Computed values

(001) FeB-type hafnium monosilicide surface, 5.2 Å thick film by rev-vdW-DF2 (remark: doubtful: it includes the strain energy of another functional's geometry) => surface energy 2.57 J/m²
(101) L10 VRh surface, 4.3 Å thick film by HSE (remark: doubtful: it includes the strain energy of another functional's geometry) => surface energy 2.44 J/m²
TaNb2Mo3 (Cmmm), (010) surface, 9.2 Å film by PET-OMat-S (machine-learned potential) => surface energy 2.41 J/m²
(100) Ba2SrAg surface (Pnma), 8.5 Å thick film by r²SCAN => surface energy 0.43 J/m²
(10-10) Na2ThF6 surface (P321), 5.2 Å thick film by HSE => surface energy 0.30 J/m²
(100) LaAuAgGe2 surface (I-4m2), 4.4 Å thick film by HISS (remark: doubtful: it includes the strain energy of another functional's geometry) => surface energy 1.11 J/m²
(100) CaNi4Sb2 surface (P4_2/mnm), 11.3 Å thick film by r²SCAN-L (remark: doubtful: it includes the strain energy of another functional's geometry) => surface energy 0.88 J/m²
(100) Cu2AlBS4 surface (I-4), 12.7 Å thick film by GGA-PBEsol (remark: doubtful: the cells may differ in a second way, such as a distortion that only some of them made, so their differences needn't come from the stated change) => surface energy 1.15 J/m²
(110) CaPtAl4 surface (Cmcm), 12.1 Å thick film by MS0 (remark: doubtful: it includes the strain energy of another functional's geometry) => surface energy 1.30 J/m²
(110) IrPdSi2 surface (P2_1/m), 8.8 Å thick film by r²SCAN+SOC (remark: doubtful: it includes the strain energy of another functional's geometry) => surface energy 1.97 J/m²
(010) LaCu2F6 surface (C2/m), 6.1 Å thick film by HSE (remark: doubtful: it includes the strain energy of another functional's geometry) => surface energy 0.30 J/m²
(100) MgAc2O4 surface (I4/mmm), 3.9 Å thick film by HISS (remark: doubtful: it includes the strain energy of another functional's geometry) => surface energy 0.94 J/m²
(100) BaScAu surface (P4/nmm), 14.5 Å thick film by r²SCAN => surface energy 0.73 J/m²
(100) RbTl2F7 surface (Cmmm), 13.8 Å thick film by r²SCAN => surface energy 0.33 J/m²
CdTiTeO6 (P312), (11-20) surface, 7.7 Å film by HSEsol (remark: doubtful: it includes the strain energy of another functional's geometry) => surface energy 1.28 J/m²
(100) ordered Cd0.4Zn0.6S surface (C2), 17.6 Å thick film by HSE => surface energy 0.86 J/m²
BaOsFeO6 (P312), (11-20) surface, 7.6 Å film by CHGNet 0.3.0 (machine-learned potential) => surface energy 0.44 J/m²
(010) PtAu5 surface (Cmmm), 11.9 Å thick film by GGA-PBEsol => surface energy 1.26 J/m²
(100) YAuCuSi2 surface (I-4m2), 12.1 Å thick film by GGA-PBEsol => surface energy 1.58 J/m²
(100) LaAu2Ag2 surface (I4/mmm), 10.0 Å thick film by r²SCAN+SOC => surface energy 1.10 J/m²
(100) CoPd5 surface (Cmmm), 5.7 Å thick film by MEAM (force field) => surface energy 1.85 J/m²
(110) Co4Ga3Ge surface (P4/mmm), 8.0 Å thick film by PET-OMat-S (machine-learned potential) => surface energy 1.08 J/m²
(11-20) Sc4C2SbTe surface (P-6m2), 5.2 Å thick film by r²SCAN+SOC (remark: doubtful: it includes the strain energy of another functional's geometry) => surface energy 1.35 J/m²
(010) Zr2CoGa surface (P2_1/m), 7.5 Å thick film by r²SCAN+rVV10 => surface energy 2.10 J/m²